{"formula": "an O vacancy near the interface of Al2O3 on In-terminated InP(001)", "case": "1.1 Å into the amorphous Al2O3 from interface 1, the upper cation-terminated (001) face of InP against Al2O3, at a site bonded to 2 Al + 1 In", "xc": "TASK", "remark": "one site in one model; the same calculation in HSE06 missed its lab check", "+1/0 trap level above the InP valence band edge [eV]": 1.23}